| Formula | Case | Method | Remark | Result |
|---|---|---|---|---|
| HfSnO4 | (001) film, about 10 Å thick (on the ordered crystal's own axes), with Se for the outermost O | rev-vdW-DF2 | - | ionization energy 6.55 eV |
| Ta2Te2Se | point defect V_{Te} (q = 0) (site 1 of 2) in a sheet, 30-atom host supercell, chemical potentials taken from the elemental phases | HSE06 | doubtful: it includes the strain energy of another functional's geometry | defect formation energy 2.65 eV |